1. cinnabar mercuric telluride (P3$_1$21, #152), (10-10) slab, thickness t = 10.4 Å: PBEsol IP 4.86 eV; vs lab value: HgTe (F-43m): ionisation energy 5.5 eV (photoelectric threshold)
2. WMo$_3$Se$_6$Te$_2$ (P3m1, #156), point defect Te$_{Se}^{0}$ (site 3 of 6), supercell size: 36 atoms: rev-vdW-DF2 average outward displacement of the defect's nearest neighbors 0.082 Å, maximum change in position of a host atom 0.089 Å